Computed values

monoclinic Mg₂Zr₃N₅ (space group C2/m), (301) slab by r2SCAN -> E_vac − E_F 2.37 eV
cubic HoNi₄Zn (space group F-43m) by r2SCAN -> rigidity modulus 61 GPa, Young's modulus of elasticity 163 GPa
ScSbO3 (space group Pnma) by r2SCAN -> weighted surface energy of the Wulff shape 0.44 J/m^2, Wulff area ratio A_{hkl}/A_total for the dominant form 52 %, flatness of the minimum-surface-energy crystal shape 2.37, elongation of the Wulff polyhedron 1.14, sphericity of the equilibrium crystal shape 0.79, ΔE_f (5 nm particle) -2.424 eV atom⁻¹
triclinic Rh₂Ge₃Te₃ (space group P-1) by r2SCAN+rVV10 -> magnetic moment 0.00 Bohr magnetons per atom